{"compound": "trigonal Er2GeI2", "space_group": "P-3m1", "method": "r2SCAN+rVV10", "per-atom electron population of the occupied Er(5d) states": 1.9, "per-atom electron population of the occupied Ge(4s) states": 1.3, "occupied Ge 4s band center relative to the valence band maximum [eV]": -7.77, "per-atom electron population of the occupied Ge(4p) states": 3.4, "occupied Ge 4p band center relative to the valence band maximum [eV]": -1.27, "per-atom electron population of the occupied I(5p) states": 5.2}
{"compound": "monoclinic Co2BiF9", "space_group": "C2", "method": "r2SCAN+U", "E_hull [meV per atom]": 44, "volumetric mass density [g/cm^3]": 5.03, "ΔHf (incl. SOC) [eV atom⁻¹]": -2.201}
{"compound": "monoclinic Mo2VTe6", "space_group": "C2/m", "method": "r2SCAN+rVV10", "magnitude of the V spin magnetic moment with spin-orbit coupling [μB]": 1.89}
{"compound": "PaIBr2", "space_group": "Imm2", "method": "r2SCAN+rVV10", "density of states effective mass for electrons [m0]": 2.5, "CB effective density of states at 300 K [cm⁻³]": 1e+20, "CB1–CB2 separation within the CBM spin channel [eV]": 0.00, "effective mass of a hole (m*h) [m0]": 41, "valence-band density-of-states effective mass [m0]": 15, "effective DOS Nv (T = 300 K) [cm⁻³]": 1.5e+21}
{"compound": "monoclinic Zn2Ni2Sc", "space_group": "C2/m", "method": "r2SCAN meta-GGA", "hyperbolic window width [eV]": 0.00, "mean interband ε″ (800–2500 nm)": 37}
{"compound": "MnTi5S10", "space_group": "P-3m1", "method": "r2SCAN+rVV10", "formation energy per atom [eV atom⁻¹]": -1.5}
{"compound": "Eu2SnO4", "space_group": "Pbam", "method": "r2SCAN meta-GGA", "stiffness matrix element C44 [GPa]": 67.2, "stiffness matrix element C55 [GPa]": 46.7, "stiffness matrix element C66 [GPa]": 62.4}
{"compound": "cubic NpInK2O6", "space_group": "Fm-3m", "method": "r2SCAN meta-GGA", "E_hull [meV per atom]": 36, "cohesion energy [eV atom⁻¹]": 4.88, "volumetric mass density [g/cm^3]": 6.01, "ΔHf (incl. SOC) [eV atom⁻¹]": -2.373}